Computed values

DFT-r2SCAN gives UZn2P2O10 (space group C2/m) a hole mass (harmonic mean over directions) of 2.280 m_e, a shear modulus (Hill average) of 38.58 GPa, a Young's modulus (Hill average) of 101.3 GPa, a Poisson's ratio (Hill average) of 0.313 and a longitudinal speed of sound in a polycrystal of 5.265 km/s.
GW (G0W0 from HSE06) gives GaAgS2 (space group P3m1) (+3% uniaxial strain along [11-20]) a calculated band gap of 1.74 eV. As measured, unstrained GaAgS2 (chalcopyrite, I-42d) has a band gap of 2.76 eV.
PET-OMat-S+D3(BJ) (machine-learned potential) gives ReVMo2S8 (space group Imm2) a bulk modulus of 56 GPa.
DFT-HSE06 gives Al2CoIr (space group P4/mmm) (+3% biaxial strain in the (001) plane, other dimensions held) a net moment of 0.20 μB per atom.